an extra Mo atom in amorphous Si2N2O (charge +3, mean over cells' lowest sites) was studied in r²SCAN (remark: a learned potential made the glass; the guest binds to a flaw of the glass in some cells), where its Bader charge of Mo equals 1.68 e and its net spin moment equals 3 μB.

A Mo atom (bonded to 2 O and 2 Cl, and to 2 O of the surface) of intact adsorbed MoO2Cl2 on clean amorphous InGaZnO₄ surface (coverage 0.86 per nm²) was studied in r²SCAN on r²SCAN+rVV10 geometries (remark: one small patch, and a learned potential made the glass; partly dissociated, with a bond stretched by over 18%; at best metastable, as a reacted form is lower), where its Bader charge of Mo (ground state) equals 2.60 e.

Within r²SCAN, interstitially incorporated Mo in amorphous La₂O₃ (charge +6, mean over cells' lowest sites) (remark: a learned potential made the glass) is found to have a Bader charge of Mo of 2.81 e and a net spin moment of 0 μB.

A surface Mo atom (bonded to 10 Mo, and to O and Mo of the adsorbate; level with the adsorbate-free surface's top heavy atom) beside intact adsorbed MoO2Cl2 on bare Mo(110) (coverage 0.89 per nm²) was studied in r²SCAN on r²SCAN+rVV10 geometries (remark: partly dissociated, with a bond stretched by over 18%; at best metastable, as a reacted form is lower), where its Bader charge of Mo (ground state) equals 0.29 e and its Bader charge of Mo (with the core hole, counting its charge) equals -0.16 e.

A Mo atom (in ClMoO2; bonded to 2 O and Cl, and to Ru of the surface) of the adsorbed product of the step MoO2Cl2 → MoO2Cl* + Cl* on bare Ru(0001) slab (coverage 0.99 per nm²) was studied in r²SCAN on r²SCAN+rVV10 geometries (remark: the product may have lower forms), where its Bader charge of Mo (ground state) equals 1.84 e, its Bader charge of Mo (with the core hole, counting its charge) equals 1.40 e and its adsorbate's gain of Bader electrons with the core hole (which overstates the charge transfer) equals 1.17.

Within r²SCAN on r²SCAN+rVV10 geometries, a Mo atom (in ClMoO2; bonded to 2 O and Cl, and to S of the surface) of the adsorbed product of the step S-H* + MoO2Cl2 → S-MoO2Cl* + HCl on zinc-blende ZnS(110), with one H2S for each top Zn, a third of them split into SH and H (coverage 0.82 per nm²) (remark: the surface is metastable, as it has a lower form; the product may have lower forms; less sure, as electrons probably drifted into a level that the hole pulls down) is found to have a Bader charge of Mo (with the core hole, counting its charge) of 1.94 e and an adsorbate's gain of Bader electrons with the core hole (which overstates the charge transfer) of 0.68.

A Mo atom (in MoO2; bonded to 2 O, and to 2 O of the surface) of the adsorbed product of the step O-H* + O-MoO2Cl* → (O)2MoO2* + HCl (earlier: MoO2Cl2 binds at O-H and loses Cl as HCl) on Si(100)-(2×1) slab with one OH at the same end of every dimer in a row and one H at the opposite end (coverage 0.85 per nm²) was studied in r²SCAN on r²SCAN+rVV10 geometries (remark: the product may have lower forms), where its Bader charge of Mo (ground state) equals 2.63 e.

an extra Mo atom in amorphous GeO2 (charge 0, mean over cells) was studied in r²SCAN (remark: a learned potential made the glass; an electronic state is unsure; a saddle is unconfirmed; charge or spin leaves the guest in some cells), where its Bader charge of Mo (at the transition state of migration) equals 1.97 e, its net spin moment (at the transition state of migration) equals 1 μB, its distance from Mo to its nearest atom (at the transition state of migration) equals 1.69 Å and its strain energy of the glass (at the transition state of migration) equals 14.07 eV.

Within r²SCAN, an Mo atom dissolved interstitially in amorphous SiOCN with 11% H content (charge +2, mean over cells' lowest sites) (remark: the glass is a bond-switching model) is found to have a Bader charge of Mo of 1.59 e and a net spin moment of 4 μB.

Within r²SCAN, substitutional Mo on the Ti site at the maximum of the generalized stacking fault energy (GSFE) curve for 1/2[1-10] slip on the (110) plane in TiN (space group No. 225) is found to have a Bader charge of Mo (on the site nearest the fault plane) of 1.26 e, a distance from Mo to its nearest atom (on the site nearest the fault plane) of 2.039 Å, a Bader charge of Mo (far from the fault) of 1.46 e, a distance from Mo to its nearest atom (far from the fault) of 2.169 Å and a relaxation volume (far from the fault) of 1.0 Å³.

one Mo atom on free-standing monolayer 1H-MoSe2 with one Mo vacancy (where it lands) was studied in r²SCAN+rVV10, where its Bader charge of Mo equals 1.00 e, its Hirshfeld moment of Mo equals 2.36 μB, its net spin moment equals 0 μB and its shortest Mo-Se distance equals 2.37 Å.

Within r²SCAN, interstitially incorporated Mo in amorphous HfAl₂O₅ (charge 0, mean over cells' lowest sites) (remark: a learned potential made the glass) is found to have a Bader charge of Mo of 0.81 e and a net spin moment of 1 μB.

Within r²SCAN on r²SCAN+rVV10 geometries, a Mo atom (bonded to 6 F, and to O of the surface) of intact adsorbed MoF6 on amorphous Al₂O₃ with 7.2 OH groups/nm² (coverage 0.90 per nm²) (remark: one small patch, and a learned potential made the glass; the surface is metastable, as it has a lower form; includes a rearrangement of the slab; at best metastable, as a reacted form is lower; a bond of the surface opens; less sure, as electrons probably drifted into a level that the hole pulls down) is found to have a Bader charge of Mo (with the core hole, counting its charge) of 2.77 e and an adsorbate's gain of Bader electrons with the core hole (which overstates the charge transfer) of 0.62.

Mo diffusing by the vacancy mechanism in ZrB₂ (space group No. 191) (on Zr's site, paired with a vacancy of Zr) was studied in r²SCAN, where its Bader charge of Mo (at the transition state) equals 0.82 e, its magnetic moment of Mo (at the transition state) equals 1.32 μB, its relaxation volume (at the transition state) equals 0.1 Å³, its shortest Mo-B distance (at the transition state) equals 2.18 Å and its shortest Mo-Zr distance (at the transition state) equals 2.76 Å.

interstitially incorporated Mo in amorphous Nb₂O₅ (charge 0, mean over cells) was studied in r²SCAN (remark: a learned potential made the glass), where its Bader charge of Mo (at the transition state of migration) equals 1.40 e, its net spin moment (at the transition state of migration) equals 0 μB, its distance from Mo to its nearest atom (at the transition state of migration) equals 1.94 Å and its strain energy of the glass (at the transition state of migration) equals 3.67 eV.

Within r²SCAN, Mo on Si's site in NiSi (space group Pnma) is found to have a Bader charge of Mo of 0.73 e, a magnetic moment of Mo of 0.9 μB, a relaxation volume of 4.3 Å³, a shortest Mo-Ni distance of 2.39 Å and a shortest Mo-Si distance of 2.64 Å.

one Mo atom on a free-standing 1H-WS₂ sheet with an isolated W vacancy (where it lands) was studied in r²SCAN+rVV10, where its Bader charge of Mo equals 1.30 e, its Hirshfeld moment of Mo equals 0.00 μB, its net spin moment equals 0 μB, its shortest Mo-S distance equals 2.41 Å and its shortest Mo-W distance equals 3.17 Å.

one Mo atom on free-standing monolayer h-BN with a 21.8° tilt boundary of pentagons and heptagons, with N-N bonds (where it lands from above) was studied in r²SCAN+rVV10, where its Bader charge of Mo equals 0.07 e, its Hirshfeld moment of Mo equals 5.70 μB, its net spin moment equals 6 μB, its shortest Mo-N distance equals 3.17 Å and its shortest Mo-B distance equals 3.28 Å.

A Mo atom (in C8H19MoN2; bonded to H and 2 N, and to O of the surface) of the adsorbed product of the step O-Mo(NtBu)2(NMe2)* → O-MoH(NtBu)2* + MeN=CH2 (earlier: Mo(NtBu)2(NMe2)2 binds at O-H and loses NMe2 as HNMe2) on α-cristobalite SiO2(101) with 4.9 single silanols per nm² (coverage 0.61 per nm²) was studied in r²SCAN on r²SCAN+rVV10 geometries (remark: the product may have lower forms), where its Bader charge of Mo (ground state) equals 2.15 e, its Bader charge of Mo (with the core hole, counting its charge) equals 1.81 e and its adsorbate's gain of Bader electrons with the core hole (which overstates the charge transfer) equals 0.25.

Within r²SCAN, a N-for-S substitution paired with a N-for-S substitution (N_S–N_S) in molybdenite (MoS₂) (space group No. 194) (2H polytype, at the measured lattice, charge 0, atom: Mo with 2 N at 2.03 Å and 4 S at 2.38 Å, 2.0 Å from the defect) is found to have a Bader charge of Mo (ground state) of 1.48 e and a change in the Bader charge of Mo (from the perfect crystal) of 0.22 e.

Within r²SCAN on r²SCAN+rVV10 geometries, a Mo atom (bonded to 2 O and 2 Cl, and to 2 O of the surface) of intact adsorbed MoO2Cl2 on bare (-111) surface of monoclinic ZrO₂ (coverage 0.75 per nm²) (remark: at best metastable, as a reacted form is lower; less sure, as electrons probably drifted into a level that the hole pulls down) is found to have a Bader charge of Mo (with the core hole, counting its charge) of 2.27 e and an adsorbate's gain of Bader electrons with the core hole (which overstates the charge transfer) of 0.55.

A Mo atom (in ClMoO2; bonded to 2 O and Cl, and to 2 Pt of the surface) of the adsorbed product of the step MoO2Cl2 → MoO2Cl* + Cl* on bare Pt(111) slab (coverage 0.94 per nm²) was studied in r²SCAN on r²SCAN+rVV10 geometries (remark: the program warned about the relaxation's electronic state; the product may have lower forms), where its Bader charge of Mo (ground state) equals 2.18 e, its Bader charge of Mo (with the core hole, counting its charge) equals 1.74 e and its adsorbate's gain of Bader electrons with the core hole (which overstates the charge transfer) equals 1.10.